- vitreous Y<sub>2</sub>Si<sub>2</sub>O<sub>7</sub>, one H2 molecule, at one cell's bottleneck, in a ring of 3 Y, 2 Si and 5 O atoms, centred 1.8 Å from the nearest atom of the undisturbed glass, closest contact H to O 1.93 Å, at the transition state: r²SCAN+rVV10 (remark: a learned potential made the glass; bonds of the glass change) total Bader charge of the molecule -0.03 e, bond length of the molecule 0.743 Å, maximum host-atom displacement 0.59 Å, energy cost of deforming the glass 0.62 eV
- vitreous CaMgSi<sub>2</sub>O<sub>6</sub>, one H2 molecule, at one cell's lowest site, centred 2.56 Å from the nearest atom of the undisturbed glass, closest contact H to O 2.37 Å, at rest: r²SCAN+rVV10 (remark: a learned potential made the glass) total Bader charge of the molecule -0.01 e, bond length of the molecule 0.748 Å, maximum host-atom displacement 0.05 Å, energy cost of deforming the glass 0.01 eV
- hydrogenated amorphous silicon carbonitride (SiCN:H) with 21% H (modelled as Si46N32C26H28), one CH4 molecule, at one cell's bottleneck, in a ring of 9 Si, 4 C and 5 N atoms, centred 1.18 Å from the nearest atom of the undisturbed glass, closest contact H to H 1.65 Å, at the transition state: r²SCAN+rVV10 (remark: the glass is a bond-switching model; for the intact gas, which may also react with the glass) total Bader charge of the molecule -0.01 e, maximum intramolecular bond distance 1.088 Å, maximum host-atom displacement 1.26 Å, energy cost of deforming the glass 1.36 eV
- amorphous As2Se3, one triplet O2 molecule, at one cell's lowest site, centred 2.79 Å from the nearest atom of the undisturbed glass, closest contact O to As 2.81 Å, at rest: r²SCAN+rVV10 (remark: a learned potential made the glass; the search can miss sites where the gas takes an electron or reacts) total Bader charge of the molecule -0.17 e, spin moment on the molecule normalized to the free-molecule value 0.93, bond length of the molecule 1.240 Å, maximum host-atom displacement 0.40 Å, energy cost of deforming the glass 0.07 eV
- amorphous GeS2, one N2 molecule, at one cell's bottleneck, centred 2.45 Å from the nearest atom of the undisturbed glass, closest contact N to S 3.10 Å, at the transition state: r²SCAN+rVV10 (remark: a learned potential made the glass; the top is approximate, as no saddle converged) total Bader charge of the molecule -0.05 e, bond length of the molecule 1.113 Å, maximum host-atom displacement 0.82 Å, energy cost of deforming the glass 0.39 eV
- silicon-rich a-SiN:H ([H] = 13 at.%, cell composition Si<sub>52</sub>N<sub>56</sub>H<sub>16</sub>), one N2 molecule, at one cell's bottleneck, in a ring of 6 Si and 3 N atoms, centred 1.44 Å from the nearest atom of the undisturbed glass, closest contact N to N 2.18 Å, at the transition state: r²SCAN+rVV10 (remark: the glass is a bond-switching model; for the intact gas, which may also react with the glass; the gas is partly an ion, which semilocal DFT favours) total Bader charge of the molecule -0.34 e, bond length of the molecule 1.140 Å, maximum host-atom displacement 1.87 Å, energy cost of deforming the glass 1.77 eV
- amorphous SiOₓ with x = 1.75 (modelled as Si40O70), one HF molecule, at one cell's bottleneck, in a ring of 8 Si and 7 O atoms, centred 2.48 Å from the nearest atom of the undisturbed glass, closest contact H to O 1.66 Å, at the transition state: r²SCAN+rVV10 (remark: the glass is a bond-switching model) total Bader charge of the molecule -0.04 e, bond length of the molecule 0.948 Å, maximum host-atom displacement 0.19 Å, energy cost of deforming the glass 0.11 eV
- amorphous Ta3N5, one H2 molecule, at one cell's lowest site, centred 2.31 Å from the nearest atom of the undisturbed glass, closest contact H to N 2.12 Å, at rest: r²SCAN+rVV10 (remark: a learned potential made the glass; for the intact gas, which may also react with the glass) total Bader charge of the molecule -0.02 e, bond length of the molecule 0.759 Å, maximum host-atom displacement 0.13 Å, energy cost of deforming the glass 0.11 eV